Computed values

Formula  Case  Theory  Si-O distance (bond to the leaving group) [Å]  Magnitude of the imaginary frequency [cm-1]  Si-F distance (forming bond) [Å]  Angle between the forming bond and the bond to the leaving group [degrees]
first transition state in the aqueous cleavage of the Si-O bond of Si(OH)-O at a corner of the cage Si4O6, whose other corners bear H (a cluster model of SiO2) by HF with H3O⁺  3 further explicit waters, etchant at 1 mol/L, its parts already together, associative path; at this point: Si-F forms and H transfer  B3LYP-D4/C-PCM  1.667  160  2.205  82